We ran r2SCAN on ScFe$_2$Ga [Fm$\bar{3}$m, #225] (treated as non-magnetic) and found that its calculated VBM–CBM gap is 0.0 eV.